Computed values

1. ruthenium (Ru) (P63/mmc, no. 194), cleavage along a (0001) plane doped with Ta at Ru sites, Γ_Ta = 15.79 nm⁻² (1 per primitive 2D cell), cell charge q = 0, cleaved between atomic planes spaced by 2.13 Å: r²SCAN (remark: not checked against measurements; may be of another magnetic state) change in unrelaxed cleavage energy per Ta atom with respect to the pristine crystal 0.00 eV, peak tensile stress in unrelaxed cleavage 38.8 GPa, relative shift of the maximum traction from the pure-crystal value 0.5 %